DFT results

PBE predicts that Hf3Ge3N4O6 (Amm2) (remark: doubtful) has a direction-averaged hole mass mh (harmonic mean) of 0.822 m0.
r²SCAN+D3(BJ) gives Sc2InAlGaN5 (Cm) a direction-averaged hole mass mh (harmonic mean) of 0.532 m0.